With r2SCAN + spin-orbit coupling, we obtain for holes in Bi3ScS6 in R-3 (remark: The undoped crystal's own electrons and holes change the coefficient by 10 μV/K or more up to 10¹⁸ per cm³ at 900 K, and the second set's often at heavier doping and lower temperature too. Those values hang on the gap, and on giving electrons and holes the same relaxation time. r2SCAN usually makes a gap too narrow. HSE06 gives these bands a gap of 1.78 eV) a thermopower at 300 K for a doping level of 1e+18 cm⁻³ of 683 uV/K, a thermopower at 300 K for a doping level of 1e+19 cm⁻³ of 485 uV/K, a thermopower at 300 K for a doping level of 1e+20 cm⁻³ of 288 uV/K and a thermopower at 300 K for a doping level of 1e+21 cm⁻³ of 97 uV/K.

With HSE06 + spin-orbit coupling, we obtain for holes in Na2ZnS2 in Ibam a thermopower at 300 K for a doping level of 1e+18 cm⁻³ of 623 uV/K, a thermopower at 300 K for a doping level of 1e+19 cm⁻³ of 426 uV/K, a thermopower at 300 K for a doping level of 1e+20 cm⁻³ of 239 uV/K and a thermopower at 300 K for a doping level of 1e+21 cm⁻³ of 90 uV/K.

Calculations on hole carriers in SrAg<sub>6</sub>F<sub>8</sub> in R-3, No. 148 with r2SCAN + spin-orbit coupling (remark: The undoped crystal's own electrons and holes change the coefficient by 10 μV/K or more up to 10¹⁸ per cm³ at 600 K and up to 10¹⁹ at 900 K, and the second set's often at heavier doping and lower temperature too. Those values, of which some even have their sign reversed, hang on the gap, and on giving electrons and holes the same relaxation time. r2SCAN usually makes a gap too narrow. HSE06 gives these bands a gap of 2.39 eV; The holes are so heavy that they may hop rather than move in bands, which the calculation assumes) yield a thermopower at 300 K for a doping level of 1e+18 cm⁻³ of 799 uV/K, a thermopower at 300 K for a doping level of 1e+19 cm⁻³ of 601 uV/K, a thermopower at 300 K for a doping level of 1e+20 cm⁻³ of 403 uV/K and a thermopower at 300 K for a doping level of 1e+21 cm⁻³ of 208 uV/K.

With HSE06 + spin-orbit coupling, we obtain for electrons as charge carriers in SrZr(AsO<sub>4</sub>)<sub>2</sub> in C2/m, No. 12 a thermopower at 300 K for a doping level of 1e+18 cm⁻³ of -552 uV/K, a thermopower at 300 K for a doping level of 1e+19 cm⁻³ of -355 uV/K, a thermopower at 300 K for a doping level of 1e+20 cm⁻³ of -168 uV/K and a thermopower at 300 K for a doping level of 1e+21 cm⁻³ of -29 uV/K.

With HSE06, we obtain for hole carriers in NaHoSe<sub>2</sub> in R-3m, No. 166 a thermopower at 300 K for a doping level of 1e+18 cm⁻³ of 531 uV/K, a thermopower at 300 K for a doping level of 1e+19 cm⁻³ of 335 uV/K, a thermopower at 300 K for a doping level of 1e+20 cm⁻³ of 159 uV/K and a thermopower at 300 K for a doping level of 1e+21 cm⁻³ of 69 uV/K.

With HSE06 + spin-orbit coupling, we obtain for holes in Si2SeS3 in Cm a thermopower at 300 K for a doping level of 1e+18 cm⁻³ of 636 uV/K, a thermopower at 300 K for a doping level of 1e+19 cm⁻³ of 438 uV/K, a thermopower at 300 K for a doping level of 1e+20 cm⁻³ of 246 uV/K and a thermopower at 300 K for a doping level of 1e+21 cm⁻³ of 77 uV/K.

Calculations on electrons as charge carriers in LuHCl in R-3m, No. 166 with HSE06 + spin-orbit coupling yield a thermopower at 300 K for a doping level of 1e+18 cm⁻³ of -21 uV/K, a thermopower at 300 K for a doping level of 1e+19 cm⁻³ of -21 uV/K, a thermopower at 300 K for a doping level of 1e+20 cm⁻³ of -22 uV/K and a thermopower at 300 K for a doping level of 1e+21 cm⁻³ of -20 uV/K.

With HSE06 + spin-orbit coupling, we obtain for electrons as charge carriers in Ag<sub>6</sub>MgF<sub>8</sub> in R-3, No. 148 a thermopower at 300 K for a doping level of 1e+18 cm⁻³ of -406 uV/K, a thermopower at 300 K for a doping level of 1e+19 cm⁻³ of -215 uV/K and a thermopower at 300 K for a doping level of 1e+20 cm⁻³ of -69 uV/K.

Calculations on holes in K3NaCr2O8 in P-3m1 with HSE06 + spin-orbit coupling yield a thermopower at 300 K for a doping level of 1e+18 cm⁻³ of 794 uV/K, a thermopower at 300 K for a doping level of 1e+19 cm⁻³ of 595 uV/K, a thermopower at 300 K for a doping level of 1e+20 cm⁻³ of 398 uV/K and a thermopower at 300 K for a doping level of 1e+21 cm⁻³ of 204 uV/K.

With r2SCAN + spin-orbit coupling, we obtain for holes in Mg3Al14O24 in Cm (remark: The holes are so heavy that they may hop rather than move in bands, which the calculation assumes) a thermopower at 300 K for a doping level of 1e+18 cm⁻³ of 727 uV/K, a thermopower at 300 K for a doping level of 1e+19 cm⁻³ of 528 uV/K, a thermopower at 300 K for a doping level of 1e+20 cm⁻³ of 329 uV/K and a thermopower at 300 K for a doping level of 1e+21 cm⁻³ of 124 uV/K.

With r2SCAN + spin-orbit coupling, we obtain for hole carriers in P-AuBr a thermopower at 300 K for a doping level of 1e+18 cm⁻³ of 629 uV/K, a thermopower at 300 K for a doping level of 1e+19 cm⁻³ of 430 uV/K, a thermopower at 300 K for a doping level of 1e+20 cm⁻³ of 234 uV/K and a thermopower at 300 K for a doping level of 1e+21 cm⁻³ of 67 uV/K.

Calculations on hole carriers in AgScV<sub>2</sub>O<sub>7</sub> in C2, No. 5 with HSE06 + spin-orbit coupling yield a thermopower at 300 K for a doping level of 1e+18 cm⁻³ of 622 uV/K, a thermopower at 300 K for a doping level of 1e+19 cm⁻³ of 424 uV/K, a thermopower at 300 K for a doping level of 1e+20 cm⁻³ of 233 uV/K and a thermopower at 300 K for a doping level of 1e+21 cm⁻³ of 81 uV/K.

Calculations on hole carriers in SrLa<sub>2</sub>O<sub>4</sub> in Fd-3m, No. 227 with HSE06 + spin-orbit coupling yield a thermopower at 300 K for a doping level of 1e+18 cm⁻³ of 773 uV/K, a thermopower at 300 K for a doping level of 1e+19 cm⁻³ of 575 uV/K, a thermopower at 300 K for a doping level of 1e+20 cm⁻³ of 378 uV/K and a thermopower at 300 K for a doping level of 1e+21 cm⁻³ of 192 uV/K.

With HSE06 + spin-orbit coupling, we obtain for hole carriers in LN-type ZnTiO<sub>3</sub> a thermopower at 300 K for a doping level of 1e+18 cm⁻³ of 665 uV/K, a thermopower at 300 K for a doping level of 1e+19 cm⁻³ of 467 uV/K, a thermopower at 300 K for a doping level of 1e+20 cm⁻³ of 273 uV/K and a thermopower at 300 K for a doping level of 1e+21 cm⁻³ of 113 uV/K.

With r2SCAN + spin-orbit coupling, we obtain for electrons as charge carriers in TaSb<sub>2</sub> in C2/m, No. 12 (remark: The undoped crystal's own electrons and holes change the coefficient by 10 μV/K or more up to 10²⁰ per cm³ at 300 K, up to 10²⁰ at 600 K and up to 10²¹ at 900 K, and the second set's often at heavier doping and lower temperature too. Those values hang on the overlap, and on giving electrons and holes the same relaxation time. HSE06 gives these bands no gap) a thermopower at 300 K for a doping level of 1e+18 cm⁻³ of -12 uV/K, a thermopower at 300 K for a doping level of 1e+19 cm⁻³ of -12 uV/K, a thermopower at 300 K for a doping level of 1e+20 cm⁻³ of -19 uV/K and a thermopower at 300 K for a doping level of 1e+21 cm⁻³ of -27 uV/K.

Calculations on hole carriers in B<sub>8</sub>O in Cm, No. 8 with r2SCAN + spin-orbit coupling yield a thermopower at 300 K for a doping level of 1e+18 cm⁻³ of 424 uV/K, a thermopower at 300 K for a doping level of 1e+19 cm⁻³ of 232 uV/K, a thermopower at 300 K for a doping level of 1e+20 cm⁻³ of 82 uV/K and a thermopower at 300 K for a doping level of 1e+21 cm⁻³ of 80 uV/K.

With r2SCAN + spin-orbit coupling, we obtain for electrons in PtSnS4 in C2/m a thermopower at 300 K for a doping level of 1e+18 cm⁻³ of -622 uV/K, a thermopower at 300 K for a doping level of 1e+19 cm⁻³ of -424 uV/K, a thermopower at 300 K for a doping level of 1e+20 cm⁻³ of -238 uV/K and a thermopower at 300 K for a doping level of 1e+21 cm⁻³ of -101 uV/K.

Calculations on electrons in Ca2Pt3O8 in R-3m with r2SCAN + spin-orbit coupling yield a thermopower at 300 K for a doping level of 1e+18 cm⁻³ of -708 uV/K, a thermopower at 300 K for a doping level of 1e+19 cm⁻³ of -509 uV/K, a thermopower at 300 K for a doping level of 1e+20 cm⁻³ of -312 uV/K and a thermopower at 300 K for a doping level of 1e+21 cm⁻³ of -121 uV/K.

With r2SCAN + spin-orbit coupling, we obtain for electrons as charge carriers in orthorhombic LaGaO<sub>3</sub> a thermopower at 300 K for a doping level of 1e+18 cm⁻³ of -398 uV/K, a thermopower at 300 K for a doping level of 1e+19 cm⁻³ of -208 uV/K and a thermopower at 300 K for a doping level of 1e+20 cm⁻³ of -66 uV/K.

With HSE06 + spin-orbit coupling, we obtain for hole carriers in AgTeSe<sub>3</sub> in C2/m, No. 12 a thermopower at 300 K for a doping level of 1e+18 cm⁻³ of 212 uV/K, a thermopower at 300 K for a doping level of 1e+19 cm⁻³ of 292 uV/K, a thermopower at 300 K for a doping level of 1e+20 cm⁻³ of 142 uV/K and a thermopower at 300 K for a doping level of 1e+21 cm⁻³ of 20 uV/K.

Calculations on electrons in NbRhGe in F-43m with HSE06 + spin-orbit coupling yield a thermopower at 300 K for a doping level of 1e+18 cm⁻³ of -429 uV/K, a thermopower at 300 K for a doping level of 1e+19 cm⁻³ of -237 uV/K, a thermopower at 300 K for a doping level of 1e+20 cm⁻³ of -84 uV/K and a thermopower at 300 K for a doping level of 1e+21 cm⁻³ of -23 uV/K.

With r2SCAN + spin-orbit coupling, we obtain for hole carriers in Y<sub>4</sub>AgBiS<sub>8</sub> in R3m, No. 160 a thermopower at 300 K for a doping level of 1e+18 cm⁻³ of 582 uV/K, a thermopower at 300 K for a doping level of 1e+19 cm⁻³ of 384 uV/K, a thermopower at 300 K for a doping level of 1e+20 cm⁻³ of 188 uV/K and a thermopower at 300 K for a doping level of 1e+21 cm⁻³ of 43 uV/K.

Calculations on electrons as charge carriers in MgSnSb<sub>2</sub> in I-42d, No. 122 with HSE06 + spin-orbit coupling yield a thermopower at 300 K for a doping level of 1e+18 cm⁻³ of -211 uV/K, a thermopower at 300 K for a doping level of 1e+19 cm⁻³ of -135 uV/K, a thermopower at 300 K for a doping level of 1e+20 cm⁻³ of -95 uV/K and a thermopower at 300 K for a doping level of 1e+21 cm⁻³ of -40 uV/K.

Calculations on electrons as charge carriers in Sc(NH<sub>3</sub>)Br<sub>3</sub> in P-1, No. 2 with HSE06 + spin-orbit coupling yield a thermopower at 300 K for a doping level of 1e+18 cm⁻³ of -684 uV/K, a thermopower at 300 K for a doping level of 1e+19 cm⁻³ of -486 uV/K, a thermopower at 300 K for a doping level of 1e+20 cm⁻³ of -289 uV/K and a thermopower at 300 K for a doping level of 1e+21 cm⁻³ of -99 uV/K.

With HSE06, we obtain for electrons as charge carriers in KNdPdO<sub>3</sub> in C2/m, No. 12 a thermopower at 300 K for a doping level of 1e+18 cm⁻³ of -622 uV/K, a thermopower at 300 K for a doping level of 1e+19 cm⁻³ of -424 uV/K, a thermopower at 300 K for a doping level of 1e+20 cm⁻³ of -228 uV/K and a thermopower at 300 K for a doping level of 1e+21 cm⁻³ of -42 uV/K.

Calculations on hole carriers in LaCuOSe in P4/nmm, No. 129 with HSE06 + spin-orbit coupling yield a thermopower at 300 K for a doping level of 1e+18 cm⁻³ of 479 uV/K, a thermopower at 300 K for a doping level of 1e+19 cm⁻³ of 287 uV/K, a thermopower at 300 K for a doping level of 1e+20 cm⁻³ of 136 uV/K and a thermopower at 300 K for a doping level of 1e+21 cm⁻³ of 49 uV/K.

Calculations on electrons in KAlF4 in P21/m with HSE06 + spin-orbit coupling yield a thermopower at 300 K for a doping level of 1e+18 cm⁻³ of -420 uV/K, a thermopower at 300 K for a doping level of 1e+19 cm⁻³ of -228 uV/K and a thermopower at 300 K for a doping level of 1e+20 cm⁻³ of -76 uV/K.

With HSE06 + spin-orbit coupling, we obtain for electrons as charge carriers in Na<sub>3</sub>BeAlSi<sub>2</sub>O<sub>8</sub> in P2<sub>1</sub>2<sub>1</sub>2, No. 18 a thermopower at 300 K for a doping level of 1e+18 cm⁻³ of -403 uV/K, a thermopower at 300 K for a doping level of 1e+19 cm⁻³ of -212 uV/K and a thermopower at 300 K for a doping level of 1e+20 cm⁻³ of -68 uV/K.

Calculations on hole carriers in KSn(SO<sub>4</sub>)F in P-1, No. 2 with r2SCAN + spin-orbit coupling yield a thermopower at 300 K for a doping level of 1e+18 cm⁻³ of 549 uV/K, a thermopower at 300 K for a doping level of 1e+19 cm⁻³ of 352 uV/K, a thermopower at 300 K for a doping level of 1e+20 cm⁻³ of 169 uV/K and a thermopower at 300 K for a doping level of 1e+21 cm⁻³ of 52 uV/K.

With HSE06 + spin-orbit coupling, we obtain for holes in RuSbS in P21/c a thermopower at 300 K for a doping level of 1e+18 cm⁻³ of 502 uV/K, a thermopower at 300 K for a doping level of 1e+19 cm⁻³ of 309 uV/K, a thermopower at 300 K for a doping level of 1e+20 cm⁻³ of 156 uV/K and a thermopower at 300 K for a doping level of 1e+21 cm⁻³ of 72 uV/K.

Calculations on electrons in Li5AlS4 in P21/m with HSE06 + spin-orbit coupling yield a thermopower at 300 K for a doping level of 1e+18 cm⁻³ of -433 uV/K, a thermopower at 300 K for a doping level of 1e+19 cm⁻³ of -244 uV/K, a thermopower at 300 K for a doping level of 1e+20 cm⁻³ of -114 uV/K and a thermopower at 300 K for a doping level of 1e+21 cm⁻³ of -36 uV/K.

Calculations on electrons as charge carriers in YbGa<sub>5</sub> in I4/mmm, No. 139 with r2SCAN + spin-orbit coupling (remark: The undoped crystal's own electrons and holes change the coefficient by 10 μV/K or more up to 10²¹ per cm³ at 300 K, up to 10²¹ at 600 K and up to 10²¹ at 900 K, and the second set's often at heavier doping and lower temperature too. Those values hang on the overlap, and on giving electrons and holes the same relaxation time. r2SCAN can close a real gap) yield a thermopower at 300 K for a doping level of 1e+18 cm⁻³ of -26 uV/K, a thermopower at 300 K for a doping level of 1e+19 cm⁻³ of -26 uV/K, a thermopower at 300 K for a doping level of 1e+20 cm⁻³ of -25 uV/K and a thermopower at 300 K for a doping level of 1e+21 cm⁻³ of -11 uV/K.